DFT results

| Crystal | Symmetry | Case | Method | Remark | Result |
|---|---|---|---|---|---|
| alpha-Al2O3 | R-3c | interstitial W, net spin 1 μB at charge +1 and 0 μB at charge 0 | HISS + one-dimensional multiphonon theory with HSE06 coupling | other routes probably dominate; depends on where the coupling is taken; such values missed their lab check badly, and real capture can be far faster | direct NMP electron capture cross section, 300 K, charge state +1 5.1e-18 cm² |
| fluorinated (-111) surface of monoclinic HfO2 with 18.3 fluorine atoms per square nanometer | - | one impact of a neutral 50 eV Ne atom, incidence along the surface normal, impact parameter 1.14 Å with respect to F at height 1.0 Å and 1.30 Å with respect to Hf at depth 0.5 Å, surface temperature 0 K, depth counted downward from the top host atom | r2SCAN molecular dynamics | one trajectory, not a mean | depth z of the projectile 0.6 fs into the simulation -3.50 Å; depth z of the projectile 3.6 fs into the simulation -2.85 Å; depth z of the projectile 6.6 fs into the simulation -2.20 Å; depth z of the projectile 9.7 fs into the simulation -1.56 Å; depth z of the projectile 13.1 fs into the simulation -0.94 Å; depth z of the projectile 16.5 fs into the simulation -0.34 Å |
| reaction CH* → C* + H* on Al-terminated Al3Ti(110) precovered with 10.7 C per nm² | - | periodic surface cell of 1.4 square nanometres | harmonic transition-state theory on r2SCAN+rVV10//rev-vdW-DF2 | the same calculation in rev-vdW-DF2 missed its lab check on clean surfaces' barriers; the surface itself rearranges; the layer rearranges into a lower form than its reference; an adsorbed state may be short-lived; the layer has a lower arrangement that the search missed; counts from the reactant's rearranged layer; may include a further rebuilding of the surface | log10 k_f(200 °C) in s⁻¹ -0.9; log10 k_f(300 °C) in s⁻¹ 1.5; log10 k_f(400 °C) in s⁻¹ 3.3 |
| bare α-quartz SiO2(0001), closed by siloxane bridges | - | surface O atom (bonded to 2 Si, and to Hf of the adsorbate; level with the adsorbate-free surface's top heavy atom; one of 2 alike) beside the adsorbed product of the step HfCl4 → HfCl3* + Cl*, adsorbate coverage of 0.70 per nm² | HSE06 ΔSCF on r2SCAN+rVV10 geometries | its lab check passed, but had no case like this; the product may have lower forms | O 1s binding energy (referenced to the vacuum level of the adsorbate-free surface, calibrated to one measured line) 538.99 eV; E_B(O 1s) − E_B(substrate O 1s) 0.69 eV |
| V_Al near the SiO2/Al0.25Ga0.75N interface on the polar faces of Al0.25Ga0.75N | - | 0.6 Å into the Al0.25Ga0.75N from interface 1, the metal face, (0001), of Al0.25Ga0.75N against SiO2, at a site bonded to 3 N + 1 O, Fermi level at the VBM of Al0.25Ga0.75N, against fcc Al | HISS | one site in one model; includes a wider rearrangement of the stack; a hybrid's energy for a metal is a doubtful reference; not checked against measurements | E_form(q = +2) 3.71 eV; E_form(q = +1) 5.84 eV |
| a C dangling bond (backed by three Si) with added H near the interface of Al2O3 on 4H-SiC(0001) | - | 1.0 Å into the 4H-SiC from interface 2, the C face, (000-1), of 4H-SiC against Al2O3 | DFT (r2SCAN) | one site in one model; a lower structure may be missing; a lower state of another sort isn't counted; the same calculation in HSE06 missed its lab check | E_bind(H) w.r.t. H_i 4.8 Å into 4H-SiC, positive if bound, E_F at VBM(4H-SiC) 2.90 eV; binding energy (positive if bound) relative to interstitial H 4.8 Å into the 4H-SiC, Fermi level at mid-gap of 4H-SiC 3.92 eV; binding energy of H (positive for bound) referenced to the H interstitial 4.8 Å deep in 4H-SiC, E_F at the conduction-band minimum of 4H-SiC 1.43 eV |
| tetragonal (P42/nmc) Hf0.75Zr0.25O2 with Ge on 3.12% of the cation sites | - | stress-free, one quasi-random Hf23Zr8GeO64 cell | hybrid DFT (HSE06) | the same calculation in r2SCAN+rVV10 missed its lab check; functionals disagree widely | ε_r^S (static, mean) 65.2; smallest principal value of ε_r^S (static) 18.4; intermediate principal component of the static permittivity tensor (clamped) 85.8; largest principal low-frequency dielectric constant, clamped (fixed strain) 91.5 |
| reaction Ni(tmeda)Cl* + Al(C2H5)3Cl* → Ni(tmeda)(C2H5)Cl* + Al(C2H5)2Cl* on Al-terminated NiAl(100) | - | tmeda: tetramethylethylenediamine | RPBE//rev-vdW-DF2 | close to its periodic image, so may depend on the cell's size; a much lower path may exist; only an estimate, as no saddle converged; further bonds break past the saddle | activation energy relative to the separately adsorbed reactants 3.24 eV |
| loss of one Cl atom from adsorbed RuCl4 to the Ru(0001) surface, leaving RuCl3* and Cl*, at a zinc precoverage of 15.7 atoms per nm² | - | periodic surface cell of 1.02 square nanometres | harmonic transition-state theory on rev-vdW-DF2 | this method missed its lab check on clean surfaces' barriers; may be too fast, as any rise to the separated fragments isn't counted | log10 k_f(200 °C) in s⁻¹ 6.9; log10 k_f(300 °C) in s⁻¹ 8.1; log10 k_f(400 °C) in s⁻¹ 9.0; reactive sticking coefficient at 300 °C (log10) 0.0 |
| gold at the Σ3 (110) twist boundary in body-centered cubic molybdenum | - | 1 solute atom per 0.84 nm² | RPBE | only its sign in r2SCAN was checked against measurements | Rice-Wang strengthening energy per solute atom (positive = strengthening, negative = embrittling), solute in its most stable site on either fracture surface -1.53 eV |
| zinc-blende InP | - | Be-N pair (BeIn–NP), charge +2, Cs symmetry, local vibrational mode: the 3rd highest of 9 found about its light atoms, an asymmetric P-Be-P stretch | DFT (r2SCAN) | - | wave number within the harmonic approximation 570 cm^-1; harmonic vibrational frequency (64-site supercell, single k-point) 582 cm^-1 |
| amorphous indium-gallium oxide (1:2 In:Ga) | - | O atom (neighbours Ga at 1.83 Å (which has 3 O), Ga at 1.85 Å (4 O), Ga at 2.19 Å (4 O); 1.78 Å from the defect) at an O vacancy holding one H (charge 0; as H on metal; the missing O was bonded to 3 Ga; nearest metals Ga at 1.6 Å, Ga at 2.2 Å, Ga at 2.6 Å, Ga at 2.8 Å and Ga at 3.1 Å) | DFT (r2SCAN) | a learned potential made the glass; this form is never the stable one in HSE06 | integrated s spin density within the atom's PAW sphere 0.006 electrons; on-site p spin magnetisation within the PAW radius 0.082 electrons |